According to DFT (r2SCAN), L11 NiCu (No. 166) has a compression modulus of 194 GPa. At the DFT (r2SCAN) level, WC-type ZrSe (No. 187) shows a compression modulus of 126 GPa. At the DFT (r2SCAN) level, monoclinic Sr2Zn2In (No. 15) shows a compression modulus of 36 GPa. At the DFT (r2SCAN) level, rhombohedral Co4Ir3 (No. 166) shows a compression modulus of 258 GPa. According to DFT (r2SCAN), TiMo3As4 (Pm) has a compression modulus of 159 GPa. At the DFT (r2SCAN) level, orthorhombic ZrFe4Si2 (No. 58) shows a compression modulus of 149 GPa. According to r2SCAN+U+rVV10, orthorhombic copper germanate has a compression modulus of 66 GPa. As measured, CuGeO3 (Pmma) has a bulk modulus of 40 GPa. According to DFT (PBEsol), ZrAl4C4 (P-3m1) has a compression modulus of 182 GPa.